## Pd8Ga2Te [C2/m, #12]
r²SCAN results
4d orbital population per Pd atom (occupied states): 9.3
occupied Pd 4d band centre relative to EF: -2.81 eV
4s orbital population per Ga atom (occupied states): 1.2
occupied Ga 4s band centre relative to EF: -7.18 eV
4p orbital population per Ga atom (occupied states): 2.0
occupied Ga 4p band centre relative to EF: -3.81 eV

## Pd5GaAl2 [Pbam, #55]
r²SCAN results
Pd 4d partial density of states at the Fermi level per eV per Pd atom: 0.29
Ga 4s partial density of states at the Fermi level per eV per Ga atom: 0.073
Ga 4p partial density of states at the Fermi level per eV per Ga atom: 0.22
Al 3p partial density of states at the Fermi level per eV per Al atom: 0.46

## Y5Sn2Sb2 [Cmce, #64]
r²SCAN+rVV10 results
Bader volume averaged over Y sites: 18.0 Å³
Bader volume averaged over Sn sites: 38.3 Å³
Bader volume averaged over Sb sites: 43.5 Å³

## C10H11CdNO8 [P-1, #2]
r²SCAN+rVV10 results
dNN(H–O): 0.98 angstrom
dNN(N–H): 1.02 angstrom
dNN(H–C): 1.08 angstrom
dNN(C–O): 1.23 angstrom
first-neighbor distance r(C–C): 1.39 angstrom
dNN(Cd–O): 2.23 angstrom

## ZnMnP2O7 [P21/c, #14]
r²SCAN+U results
magnitude of CQ(Mn): 25.8 MHz
Mn NQR frequency ν_NQR (highest line): 7.07 MHz

## RbNiThS3 [Cmcm, #63]
r²SCAN+rVV10 results
magnitude of CQ(Ni): 67.4 MHz
Ni NQR frequency ν_NQR (highest line): 37.9 MHz
electric field gradient (EFG) Vzz at thorium nuclei: 21.7 ×10²¹ V/m²
electric field gradient asymmetry η at the thorium nucleus: 0.41
magnitude of CQ(Th): 1633 MHz
Th NQR frequency ν_NQR (highest line): 475 MHz

## C5H6ClN3O [Pnma, #62]
r²SCAN+rVV10 results
VB1–VB2 splitting: 0.00 eV

## Hf4MoGe3 [I4/mcm, #140]
r²SCAN results
magnitude of CQ(Mo): 4.13 MHz
Mo NQR frequency ν_NQR (highest line): 1.24 MHz

## Cs2CaInSb2 [Ibam, #72]
r²SCAN+rVV10 results
bare plasma frequency ωpl: 1.85 eV
rms electron group velocity at EF: 4.82 ×10⁵ m/s
electrical resistivity times electron MFP: 70.1 ×10⁻¹⁶ Ω m²
lowest plasma frequency ωp: 0.42 eV
ωp,max: 2.68 eV
ρ × λ (best axis): 34.6 ×10⁻¹⁶ Ω m²

## Zr4AlC2S [P-6m2, #187]
r²SCAN results
ΔHf: -1.15 eV per atom

## FeCo2Zn [P4/mmm]
r²SCAN results
density of states at the Fermi energy: 0.40 per eV per atom

## Rb2ZrH6 [Ama2, #40]
r²SCAN shifted to the HSE06 gap results
index of refraction along a at a wavelength of 589 nm: 2.02
refractive index nb at 589 nm: 1.91
RI at 589 nm (along c): 1.92

## Y3Ag2Si4 [C2/m]
r²SCAN results
Bader volume averaged over Y sites: 15.9 Å³
Bader volume averaged over Ag sites: 22.7 Å³
Bader volume averaged over Si sites: 22.1 Å³

## C14H11NO4S [P-1, #2]
r²SCAN+rVV10 results
electron effective mass in a direction tilted 6 degrees from the a axis: 3.3 mₑ
me* at 15° from the (010) plane normal: 22 mₑ

## Sr2CaMoO6 [Fm-3m, #225]
r²SCAN results
VB1–VB2 splitting: 0.00 eV

## Th2Cu [I4/mcm, #140]
r²SCAN results
ρλ product along the least favorable axis: 13.7 ×10⁻¹⁶ Ω m²